{"formula": "AgNaC₂", "sg": "P4/mmm", "xc": "HSE06", "computed direct band gap [eV]": 2.840}
{"formula": "PtSSe", "sg": "C2/m", "case": "sheet, 3 layers", "xc": "r2SCAN+D3(BJ)", "ionization potential (IP) [eV]": 5.52}
{"formula": "ordered PbS₀.₂₅Se₀.₅Te₀.₂₅", "sg": "P2/m", "case": "neutral lead on the tellurium site, supercell of 32 atoms", "xc": "r²SCAN", "remark": "doubtful: the moment doesn't fit the electron count, so bands are partly filled on this k-mesh", "total spin moment per cell [Bohr magnetons]": 1.777, "largest local magnetic moment (spin contribution) [Bohr magnetons]": 0.465}
{"formula": "rutile hafnium(IV) oxide", "sg": "P4₂/mnm", "xc": "PBEsol", "remark": "doubtful: two programs disagree under PBEsol", "compression modulus [GPa]": 222, "measured": "HfO2 (PbCl2 type, Pnma): bulk modulus = 340 GPa"}
{"formula": "Zn3Al4Ga", "sg": "R-3m", "xc": "MACE-MPA-0 (machine-learned potential)", "remark": "doubtful: the cell and its end members may not have kept one structure", "ΔH_mix relative to Zn₃Ga₅ (R-3m) and Zn₃Al₅ (R-3m) [meV/atom]": -0.873}
{"formula": "MnTa₂Se₄", "sg": "P-1", "case": "neutral vacant manganese site, supercell of 28 atoms", "xc": "PBEsol", "average outward breathing displacement of the defect's nearest neighbours [Å]": -0.022, "maximum host-atom displacement Δr_max [Å]": 0.102}
{"formula": "SnZrTe₄", "sg": "Imma", "xc": "r2SCAN+SOC", "electronic DOS in a window of about ±0.4 eV centered on the Fermi energy [states/eV per atom]": 0.408}
{"formula": "Mo₂WSi₆", "sg": "Fmmm", "case": "(001) slab, slab thickness = 6.8 Å", "xc": "HSE06", "electronic DOS in a window of about ±0.2 eV centered on the Fermi energy [states/eV per atom]": 0.389}
{"formula": "Zn₂Rh₂Ba", "sg": "I4/mmm", "xc": "HSE06", "electronic DOS in a window of about ±0.2 eV centered on the Fermi energy [states/eV per atom]": 0.256}
{"formula": "PtZr₂Ge₂", "sg": "C2/m", "case": "(100) slab, slab thickness = 8.9 Å", "xc": "PET-MAD-S 1.6 (machine-learned potential)", "surface energy σ [J/m2]": 1.83}
{"formula": "cubic trivanadium silicide", "case": "substitutional ruthenium on the vanadium site, 1/24 substitution", "xc": "optB88-vdW", "electronic DOS in a window of about ±0.4 eV centered on the Fermi energy [states/eV per atom]": 1.168}
{"formula": "MoVSi", "sg": "P-62m", "xc": "PBEsol", "computed band gap Eg [eV]": 0.00}
{"formula": "Ti₂CuSb₃", "sg": "P-4m2", "case": "substitutional tin on the antimony site (5-fold site), 1/12 substitution", "xc": "PET-MAD-S 1.6 (machine-learned potential)", "substitutional energy [eV]": 0.70}
{"formula": "AuLaSrGe", "sg": "F-43m", "case": "(110) slab, slab thickness = 7.9 Å", "xc": "PBEsol", "surface energy σ [J/m2]": 0.74}
{"formula": "cadmium silicon diarsenide", "sg": "P-4m2", "case": "neutral vacant arsenic site, supercell of 32 atoms", "xc": "r²SCAN", "average outward breathing displacement of the defect's nearest neighbours [Å]": -0.463, "maximum host-atom displacement Δr_max [Å]": 2.007}
{"formula": "Ti4CP2N", "sg": "P-3m1", "case": "S substituting for P, 1 in 8", "xc": "r²SCAN", "cell parameter a [Å]": 3.177, "unit-cell edge length c [Å]": 11.30, "⟨dNN⟩ (dopant site, 6-fold coordination) [Å]": 2.502, "relative variation of the volume per atom [%]": -0.142}
{"formula": "ordered WSe₀.₅Te₁.₅", "sg": "Pmc2₁", "case": "2D sheet, 1L nanosheet", "xc": "TASK", "remark": "doubtful", "electron affinity [eV]": 3.13}
{"formula": "ZrInAgTe₃", "sg": "P2₁/m", "case": "(010) slab, slab thickness = 8.2 Å", "xc": "PBEsol", "avg. NN distance rNN [Å]": 2.799, "slab thickness d between the centres of the outermost atoms [Å]": 7.283, "minimum atomic pair distance r_min [Å]": 2.696}
{"formula": "WMo2Ru5", "sg": "Fmm2", "case": "neutral B interstitial, 32-atom cell", "xc": "r2SCAN+SOC", "electronic DOS in a window of about ±0.4 eV centered on the Fermi energy [states/eV per atom]": 0.737}
{"formula": "ordered MoReS₂.₅Te₀.₅Se", "sg": "Pm", "xc": "r2SCAN+D3(BJ)", "average volume per atom [Å³ per atom]": 19.3}
{"formula": "W₂Ti₂C₃", "sg": "R3m", "case": "neutral vacant carbon site (next to 6 Ti), supercell of 28 atoms", "xc": "r²SCAN", "remark": "doubtful: the average over energy may be far from the value at the Fermi level itself, and can even change the other way", "electronic DOS in a window of about ±0.4 eV centered on the Fermi energy [states/eV per atom]": 0.455}
{"formula": "Cu₄ScP₂", "case": "thin (11-20)-oriented layer, slab thickness of about 8 Å, surface indexed in the ordered cell", "xc": "PBEsol", "electronic DOS in a window of about ±0.2 eV centered on the Fermi energy [states/eV per atom]": 0.254}
{"formula": "Al2PAs", "sg": "P3m1", "case": "Zn substituting for Al (site 5 of 8), 1 in 32", "xc": "HSE06", "computed widest gap in the density of states around EF [eV]": 2.249, "computed HOMO-LUMO energy gap ΔEHL [eV]": 0.000}
{"formula": "LiZnCl3", "sg": "C2/m", "case": "sheet, 1 layer", "xc": "r2SCAN+D4", "energy of cleavage [J/m2]": 0.16}
{"formula": "Sc₈GeAs₅", "sg": "I-4", "case": "neutral vacant arsenic site (site 2 of 2), supercell of 28 atoms", "xc": "HISS", "electronic DOS in a window of about ±0.4 eV centered on the Fermi energy [states/eV per atom]": 0.804}
{"formula": "WV₄", "sg": "R-3m", "case": "(10-11) slab, slab thickness = 10.6 Å", "xc": "r2SCAN+SOC", "surface energy σ [J/m2]": 3.00}
{"formula": "SrTaIr2Al", "sg": "I-4m2", "case": "neutral Al-on-Ir antisite, 25-atom cell", "xc": "PBEsol", "electronic DOS in a window of about ±0.4 eV centered on the Fermi energy [states/eV per atom]": 0.715}
{"formula": "Zn₂PdMg₅", "sg": "Fmmm", "case": "neutral vacant palladium site, 32 atoms per supercell, pure elements as reference", "xc": "PBEsol", "formation energy E_f [eV]": 1.98}
{"formula": "AgAuZr₄", "sg": "P4/mmm", "case": "(110) slab, slab thickness = 9.2 Å", "xc": "r2SCAN+D3(BJ)", "electronic DOS in a window of about ±0.2 eV centered on the Fermi energy [states/eV per atom]": 1.329}
{"formula": "RuY₂F₂", "sg": "I4/mmm", "xc": "PET-MAD-S 1.6 (machine-learned potential)", "average volume per atom [Å³ per atom]": 16.2}
{"formula": "Zr₃Hf₂C₂N₃", "sg": "Cm", "case": "neutral zirconium on the hafnium site (next to 6 N), 30 atoms per supercell, pure elements as reference", "xc": "r²SCAN", "formation energy E_f [eV]": -0.10}
{"formula": "TiPt", "sg": "P4/mmm", "case": "(110) surface, 5.9 Å film", "xc": "r²SCAN", "surface energy σ [J/m2]": 2.26}